With r2SCAN shifted to the HSE06 gap+SOC, we obtain for FrPbBiCl6 (space group P312) a n∞ of 1.86, an electronic contribution to the dielectric constant of 3.46, a n at 589 nm of 1.93, a long-wavelength Δn of 0.014, a birefringence Δn at 589 nm of 0.019 and an Abbe number of 15.
With r2SCAN+rVV10, we obtain for ZrTaTe4 (space group C2/m) a product of resistivity and electron mean free path along the least favourable axis of 117 ×10⁻¹⁶ Ω m².